When the (11-20) surface of BaCuSi (P-6m2) (12.3 Å film) is calculated with hybrid DFT (HSE06), the density of states N(E) averaged over approximately E_F ± 0.2 eV is 0.583 states/eV per atom.
When a (110) slab of Au3 Cu2 Ge1 (#123) (6.6 Å thick) is calculated with DFT (r2SCAN), the density of states N(E) averaged over approximately E_F ± 0.2 eV is 0.408 states/eV per atom.
When the (111) surface of Pu3Ga (Pm-3m) (5.1 Å film) is calculated with PBEsol+SOC (remark: not the ground state), the density of states N(E) averaged over approximately E_F ± 0.2 eV is 4.038 states/eV per atom, the highest spin magnetic moment among all atomic sites is 4.926 Bohr magnetons and the max. abs. orbital moment on a single atom is 1.833 Bohr magnetons.
We ran DFT (PBEsol) on the (010) surface of Sr4Cu2Al3 (C2/m) (4.0 Å film) and found that its density of states N(E) averaged over approximately E_F ± 0.2 eV is 0.805 states/eV per atom.
We ran optB88-vdW on a (0001) slab of Ir2 Rh1 Sc4 (#166) (21.9 Å thick) and found that its density of states N(E) averaged over approximately E_F ± 0.2 eV is 0.521 states/eV per atom.
We ran MVS on a (110) slab of Au1 Cu1 Hf1 Zn1 (#216) (8.9 Å thick) and found that its density of states N(E) averaged over approximately E_F ± 0.2 eV is 0.511 states/eV per atom.
When a (010) slab of Co1 Ge1 Zr1 (#62) (5.8 Å thick) is calculated with optPBE-vdW, the density of states N(E) averaged over approximately E_F ± 0.2 eV is 0.783 states/eV per atom.
When the (101) surface of Mn2FeB2 (P4/mbm) (5.1 Å film) is calculated with hybrid DFT (HSE06), the density of states N(E) averaged over approximately E_F ± 0.2 eV is 0.236 states/eV per atom, the near-E_F spin polarization is 6.53 % and the highest spin magnetic moment among all atomic sites is 3.646 Bohr magnetons.